Task: estimate the HSE06 result for MgCdZn$_2$Se$_4$ in Cm.
Answer: calculated E$_g$ 1.99 eV

Task: estimate the HSE06 result for the (001) facet of Y$_3$Te$_2$Se in I4/mmm (9.1 Å thick layer).
Answer: calculated E$_g$ 0.00 eV

Q: What does PBEsol give for the (001) facet of NiSbTe in P2$_1$3 (12.5 Å thick layer)?
A: The calculated E$_g$ is 0.00 eV.

Q: What does HSE06 give for Ni$_3$B in Cmcm?
A: The calculated E$_g$ is 0.00 eV.
In the lab, Ni3B (Pnma) shows a band gap of 0 eV (a metal, no gap).